CsGaCrF6 [P4_1] by r²SCAN+rVV10 => maximum local magnetic moment 3.08 μB, spontaneous magnetization 0.33 T, energy change from FM to the most stable non-FM ordering 1.2 meV per magnetic atom
Li5Fe2O7 [P-1] by r²SCAN+U => maximum local magnetic moment 3.27 μB, spontaneous magnetization 0.00 T, energy change from FM to the most stable non-FM ordering -25 meV per magnetic atom
Co3Ga [Fm-3m] by DFT-r2SCAN => maximum local magnetic moment 2.12 μB, spontaneous magnetization 1.28 T, magnitude of the spin polarization at the Fermi level 61 %, energy change from FM to the most stable non-FM ordering 74 meV per magnetic atom
MgFeGe [P4/nmm] by DFT-r2SCAN => maximum local magnetic moment 2.69 μB, spontaneous magnetization 0.61 T, magnitude of the spin polarization at the Fermi level 9 %, energy change from FM to the most stable non-FM ordering 6 meV per magnetic atom